DFT results

ωB97M-V//ωB97X-D3(BJ) run on PH(NCO) + H channel of gas-phase PH2(NCO) dissociation (remark: not checked against measurements) finished: bond dissociation energy D_0 = 3.24 eV
PBE0-D3(BJ)//ωB97X-D3(BJ) run on the gas-phase dissociation CHFClBr → CHFBr + Cl (remark: not checked against measurements) finished: bond dissociation energy D_0 = 3.38 eV
r2SCAN-D4//ωB97X-D3(BJ) run on GeF2 + Br channel of gas-phase GeF2Br dissociation (remark: not checked against measurements) finished: bond dissociation energy D_0 = 1.35 eV
CCSD(T)//ωB97X-D3(BJ) run on unimolecular gas-phase decomposition of C3H8 to C2H5 + CH3, parent molecule: propane (remark: not checked against measurements) finished: bond dissociation energy D_0 = 3.74 eV
PBE0-D3(BJ)//ωB97X-D3(BJ) run on AlFBr + Br channel of gas-phase AlFBr2 dissociation (remark: not checked against measurements) finished: bond dissociation energy D_0 = 4.13 eV
r2SCAN-D4//ωB97X-D3(BJ) run on gas-phase dissociation InMe2(SH) → InMe2 + SH (remark: not checked against measurements) finished: bond dissociation energy D_0 = 3.31 eV
ωB97M-V//ωB97X-D3(BJ) run on gas-phase dissociation P(vinyl)3 → P(vinyl)2 + C2H3 (remark: not checked against measurements) finished: bond dissociation energy D_0 = 3.14 eV
CCSD(T)//ωB97X-D3(BJ) run on the gas-phase dissociation tBuNHNH2 → (CH3)3CNNH2 + H, parent molecule: tert-butylhydrazine (remark: not checked against measurements) finished: bond dissociation energy D_0 = 3.40 eV
PBE0-D3(BJ)//ωB97X-D3(BJ) run on gas-phase dissociation HfCp(OH)2 → Hf(OH)2 + Cp (remark: not checked against measurements) finished: bond dissociation energy D_0 = 4.32 eV
CCSD(T)//ωB97X-D3(BJ) run on loss of the allyl radical from gaseous Rh(C3H5) (remark: not checked against measurements; some of this molecule's thresholds have a large triples correction; a ground state's spin is unsure; an atom's spin-orbit lowering may be too small) finished: bond dissociation energy D_0 = 3.27 eV
ωB97M-V//ωB97X-D3(BJ) run on gas-phase dissociation Al(EtCp) → Al + EtCp (remark: not checked against measurements) finished: bond dissociation energy D_0 = 4.02 eV
PBE0-D3(BJ)//ωB97X-D3(BJ) run on the gas-phase dissociation SiMe3(NCO) → SiMe2(NCO) + CH3 (remark: not checked against measurements) finished: bond dissociation energy D_0 = 3.82 eV
B2GP-PLYP-D3(BJ)//ωB97X-D3(BJ) run on the gas-phase dissociation AsH2(NHtBu) → AsH2 + NHtBu (remark: not checked against measurements) finished: bond dissociation energy D_0 = 2.52 eV
B2GP-PLYP-D3(BJ)//ωB97X-D3(BJ) run on reaction YBr(g) → Y(g) + Br(g) (remark: not checked against measurements; includes a large, rough spin-orbit shift; an atom's spin-orbit lowering may be too small) finished: bond dissociation energy D_0 = 4.66 eV
ωB97M-V//ωB97X-D3(BJ) run on the gas-phase dissociation BCl2 → BCl + Cl (remark: not checked against measurements) finished: bond dissociation energy D_0 = 3.38 eV
B2GP-PLYP-D3(BJ)//ωB97X-D3(BJ) run on gas-phase dissociation NbEtCl4 → NbCl4 + C2H5 (remark: not checked against measurements) finished: bond dissociation energy D_0 = 1.67 eV
B2GP-PLYP-D3(BJ)//ωB97X-D3(BJ) run on the gas-phase dissociation TaO2(OH) → TaO2 + OH (remark: not checked against measurements) finished: bond dissociation energy D_0 = 4.90 eV
B2GP-PLYP-D3(BJ)//ωB97X-D3(BJ) run on gas-phase dissociation GaCl2(NMe3) → GaCl2 + NMe3 (remark: not checked against measurements) finished: bond dissociation energy D_0 = 1.29 eV
ωB97M-V//ωB97X-D3(BJ) run on unimolecular gas-phase decomposition of SiCl3(NCO) to SiCl3 + NCO (remark: not checked against measurements) finished: bond dissociation energy D_0 = 5.11 eV
PBE0-D3(BJ)//ωB97X-D3(BJ) run on gas-phase dissociation NiCl2(SMe2) → NiCl2 + Me2S (remark: not checked against measurements) finished: bond dissociation energy D_0 = 1.16 eV
ωB97M-V//ωB97X-D3(BJ) run on VBr + Br channel of gas-phase VBr2 dissociation (remark: not checked against measurements) finished: bond dissociation energy D_0 = 3.98 eV
PBE0-D3(BJ)//ωB97X-D3(BJ) run on the gas-phase dissociation FeBr2(CO)4 → FeBr(CO)4 + Br (remark: not checked against measurements; the double hybrid and the other functionals disagree) finished: bond dissociation energy D_0 = 1.99 eV
PBE0-D3(BJ)//ωB97X-D3(BJ) run on the gas-phase dissociation CClI2 → CI2 + Cl (remark: not checked against measurements) finished: bond dissociation energy D_0 = 3.29 eV
B2GP-PLYP-D3(BJ)//ωB97X-D3(BJ) run on gas-phase dissociation SnCl2(py) → SnCl2 + pyridine, py: pyridine (remark: not checked against measurements) finished: bond dissociation energy D_0 = 1.07 eV
B2GP-PLYP-D3(BJ)//ωB97X-D3(BJ) run on gas-phase dissociation SiCl2(NHMe2) → SiCl2 + HNMe2 (remark: not checked against measurements) finished: bond dissociation energy D_0 = 1.22 eV
CCSD(T)//ωB97X-D3(BJ) run on the gas-phase dissociation GeBr2I → GeBr2 + I (remark: not checked against measurements) finished: bond dissociation energy D_0 = 0.81 eV
ωB97M-V//ωB97X-D3(BJ) run on unimolecular gas-phase decomposition of TiCl(NH2)3 to TiCl(NH2)2 + NH2 (remark: not checked against measurements) finished: bond dissociation energy D_0 = 3.42 eV
B2GP-PLYP-D3(BJ)//ωB97X-D3(BJ) run on the gas-phase dissociation MoClI → MoCl + I (remark: not checked against measurements) finished: bond dissociation energy D_0 = 2.76 eV
B2GP-PLYP-D3(BJ)//ωB97X-D3(BJ) run on gas-phase dissociation BMe(OH2) → B(OH2) + CH3 (remark: not checked against measurements) finished: bond dissociation energy D_0 = 3.85 eV
r2SCAN-D4//ωB97X-D3(BJ) run on the gas-phase dissociation AlCl3(PMe3) → AlCl2(PMe3) + Cl (remark: not checked against measurements) finished: bond dissociation energy D_0 = 5.19 eV
PBE0-D3(BJ)//ωB97X-D3(BJ) run on gas-phase dissociation InHMe → InH + CH3 (remark: not checked against measurements) finished: bond dissociation energy D_0 = 1.15 eV
B2GP-PLYP-D3(BJ)//ωB97X-D3(BJ) run on the gas-phase dissociation MoCp2Cl2 → MoCp2Cl + Cl (remark: not checked against measurements) finished: bond dissociation energy D_0 = 3.07 eV